DFT results

compound  symmetry  theory  remark  formation energy from the elements [eV atom⁻¹]
In3KBr4  Cmmm  GGA-PBEsol  -  -0.97
Y6Cr2InN3  C2/m  HSE  not the ground state  -0.84